formula, system, functional, remark, average bond length for the stretching mode [angstrom]
α-cristobalite SiO2(101) slab bearing 4.9 single silanols (≡Si-OH) per square nanometer of surface, "band of the Si-O stretch of O bonded to Hf and Si (mixed with the antisymmetric Hf-O stretch of O bonded to Hf and Si; the lower in wavenumber of 2 such; one mode per cell) at the reacting site after the step Hf-O-H* + SiCl4 → Hf-O-SiCl3* + HCl (earlier: HfCl4 binds at O-H and loses Cl as HCl, then H2O replaces the grafted group's Cl with OH, releasing HCl (three times)), supercell cross-section 1.6 nm²", rev-vdW-DF2, the product may have lower forms, 1.617
"a-Si2N2O with NH2, OH and NH surface densities of 1.7, 3.4 and 3.4 nm⁻²", "band of the O-H stretch of OH bonded to Si (the lower in wavenumber of 2 such; one mode per cell), supercell cross-section 1.2 nm²", rev-vdW-DF2, "one small patch, and a learned potential made the glass", 0.978
hydroxylated α-Al2O3(0001) (15.3 bridging OH/nm²), "band of the O-H stretch of OH bonded to two Al (the lower in wavenumber of 2 such; one mode per cell) at the reacting site after the step O-H* + O-HfCl3* → (O)2HfCl2* + HCl (earlier: HfCl4 binds at O-H and loses Cl as HCl), supercell cross-section 1.4 nm²", rev-vdW-DF2, the product may have lower forms, 0.973
otherwise H-passivated Si(001)-(2×1) surface, "band of the Ge-Si stretch of SiH2 bonded to C and Ge (one mode per cell) at the reacting site after the step SiH3CH3(g) → SiH2CH3* + H* (at the two atoms of one dimer (bare Ge and bare Ge)), supercell cross-section 2.4 nm²", PBEsol, the product may have lower forms, 2.390
β-Si3N4(0001) surface terminated with 6.0 NH2 and 6.0 NH per nm², "band of the antisymmetric Si-N stretch of NH bonded to two Si (mixed with the bend of NH bonded to two Si; one mode per cell) at the reacting site after the step N-H* + MoCl5 → N-MoCl4* + HCl, supercell cross-section 1.5 nm²", PBEsol, the product may have lower forms, 1.717
"otherwise H-covered Ge(001)-2×1, with its top layer of Si", "band of the Si-H stretch of SiH bonded to two Ge (one mode per cell) at the reacting site after the step Cl* + H* → HCl(g) (with both atoms from the first of two neighbouring top atoms that aren't dimerised (SiH-Cl and SiH-H); each site atom also has an outer H), supercell cross-section 2.6 nm²", PBEsol, the product may have lower forms, 1.507
"HfO2(-111) (monoclinic, hydroxylated, terminal OH 2.3/nm², bridging OH 2.3/nm²)", "band of the W-O stretch of O bonded to W (mixed with the bend of OH bonded to two Hf; one mode per cell) at the reacting site after the step O-H* + WF6 → O-WF5* + HF, supercell cross-section 1.3 nm²", PBEsol, the product may have lower forms, 1.716
"hydroxylated bixbyite In2O3(111), with 3.4 bridging OH per nm²", "band of the O-H stretch of OH bonded to three In (one mode per cell) at the reacting site after the step O-H* + MoO2Cl2 → O-MoO2Cl* + HCl, 1.8 nm² cell", PBEsol, the product may have lower forms, 0.974
"zinc-blende ZnS(110), with one H2S for each top Zn, a third of them split into SH and H", "band of the S-H stretch of SH2 bonded to Zn (the 3rd highest in wavenumber of 6 such; one mode per cell), 1.2 nm² cell", PBEsol, -, 1.397
clean Si0.5Ge0.5(001)-2×1, "band of the Ge-H stretch of GeH3 bonded to Si (one mode per cell) at the reacting site after the step GeH4(g) → GeH3* + H* (at the two atoms of one dimer (bare Si and bare Si)), supercell cross-section 2.5 nm²", PBEsol, the product may have lower forms, 1.537